DFT results

At the HSE06+D3(BJ) level, a neutral sulfur vacancy (next to 2 Sn and 1 V) in VSnPtS<sub>6</sub> (space group Cm) (27-site supercell) shows a DOS within ~0.4 eV of E<sub>F</sub> of 0.008 states/eV per atom, a net spin magnetization integrated over the cell of 5 μ_B and a maximum spin magnetic moment on a single atom of 1.819 μ_B.
At the r²SCAN level, MgAg<sub>2</sub>GeO<sub>4</sub> (space group I-4) shows a formation energy of -1.48 eV per atom.